With PBEsol ΔSCF on r2SCAN+rVV10 geometries, we obtain for a surface Mo atom (bonded to H and 10 Mo, and to Si of the adsorbate; level with the adsorbate-free surface's top heavy atom; one of 3 alike) beside intact adsorbed SiH4 on pristine Mo(110) (θ = 0.89 nm⁻²) (remark: its lab check passed, but had no case like this; partly dissociated, with a bond stretched by over 18%; at best metastable, as a reacted form is lower) a Mo 3d5/2 core-level binding energy (CLBE, Fermi-level reference, aligned to one measured peak) of 227.65 eV and a Mo 3d5/2 BE shift from the substrate signal of -0.25 eV.